Computed values

ordered Hf$_{0.25}$Zr$_{0.25}$Ti$_{0.5}$O$_{2}$ (space group P2) was studied in MACE-MPA-0 (machine-learned potential), where its formation energy per atom equals -3.40 eV per atom.
WSnS3Te (space group P3m1) was studied in PBE+D3(BJ), where its volume equals 21.4 Å3/atom.
RuCo$_{3}$Si$_{8}$ (space group R-3m) was studied in r2SCAN, where its formation energy per atom equals -0.38 eV per atom.
Within PET-MAD-S 1.6 (machine-learned potential), K$_{5}$AgSe$_{3}$ (space group P-62m) is found to have a frequency of the lowest Γ-point optical mode (negative values denote imaginary frequencies) of 34.06 1/cm.
CaAl$_{2}$HfO$_{6}$ (space group I-42m) (lattice parameters set to PbAl$_{2}$HfO$_{6}$ values) was studied in WC, where its computed smallest direct gap equals 3.008 eV.
ordered NbTi$_{0.5}$Hf$_{0.5}$O$_{4}$ (space group Pmmm) was studied in PBEsol, where its crystallographic density D$_{x}$ equals 6.463 g/cm^3, its mean nearest-neighbour (NN) spacing equals 2.012 Å, its unit-cell parameter a equals 3.038 Å, its lattice constant b equals 6.758 Å, its lattice constant c equals 6.761 Å and its mean Hf-site bond distance (CN = 6) equals 2.053 Å.
Within PBE+D3(BJ), cubic antiperovskite Sr$_{3}$NBi is found to have an aggregate compressional wave velocity V$_{P}$ of 4.145 km s⁻¹, a transverse elastic wave velocity in the polycrystal of 2.625 km s⁻¹ and a Debye temperature from elastic constants of 281.4 K.
Within r2SCAN, Ba$_{2}$LaTaO$_{6}$ (space group R-3) ((0001)-plane biaxial strain: +4.5%, cell clamped out of plane) is found to have an average electron effective mass of 0.74 mₑ.